Simulation summary

With rev-vdW-DF2, we obtain for the band of the O-H stretch of hydrogen-bonded OH bonded to Si (one mode per cell) at the reacting site before the step O-Hf(C5H5)2Cl* + H2O → O-Hf(C5H5)2(OH)* + HCl (earlier: HfCp2Cl2 binds at O-H and loses Cl as HCl) on SiO2(101) (α-cristobalite, 4.9 single silanols/nm²) (A_cell = 1.6 nm²) (remark: such values missed their lab check in r2SCAN+rVV10) a harmonic wavenumber of 3419 cm-1.